DFT results

intermetallic FeRu₄Co₄Ni (space group P4/m, #83); DFT-PBEsol (remark: doubtful: the cell and its end members may not have kept one structure); energy of mixing from Fe5Co4Ni and Ru5Co4Ni in the P4/m structure: 89.13 meV/atom
intermetallic Fe₂Ru₃Co₄Ni (space group Pm, #6); PBEsol+SOC (remark: doubtful: the cell and its end members may not have kept one structure); energy of mixing from Fe5Co4Ni and Ru5Co4Ni in the P4/m structure: 65.29 meV/atom